Calculated properties

Compound & Space group & System & Method & Remark & Conductance per unit width in the ballistic limit [G₀/nm] & Ballistic conductance per unit area [×10¹⁵ S/m²] & Ballistic conductance per area normalized to the bulk value & Ratio of electrical conductivity to that of the bulk for a common constant relaxation time \\
\hline
Ta & Im-3m & free-standing 1.87 nm thick (110) film, 8 atomic layers, 300 K, current along [001] & PBEsol on rescaled r2SCAN geometries & not checked against measurements & 40.7 & 1.70 & 0.918 & 0.830 \\